| Formula | Space group | Case | Functional | Calculated band gap [eV] |
|---|---|---|---|---|
| TiMo2Al2 | P4/mbm | (100) surface, 6.7 Å film | HSE06 hybrid DFT | 0.00 |
| MgZn4SeS4 | Cm | - | PBEsol+D3(BJ) | 1.84 |
| CaSc4Zn5(110) surface | P4/mmm, #123 | d_slab = 9.5 Å | HSE06 hybrid DFT | 0.00 |
| FePPd | P4/nmm, #129 | - | MGGAC | 0.00 |